When COOH(ads) on Ru(0001) at a preadsorbed DMBD coverage of 1.3 nm⁻² (1.59 nm² cell, dmbd: 2,3-dimethylbutadiene) is calculated with RPBE//rev-vdW-DF2 (remark: the same calculation in rev-vdW-DF2 missed its lab check on clean surfaces), the ΔE_form with H2O, CH4 and H2 gases as the energy reference is 1.85 eV.
We ran HISS on a Si vacancy near the interface of Si2N2O on Si(001) (2.3 Å into the Si from interface 1, at a site bonded to 4 Si, Fermi level at the VBM of Si, against Si) (remark: one site in one model; includes a wider rearrangement of the stack; not checked against measurements) and found that its E_form(q = 0) is 3.50 eV.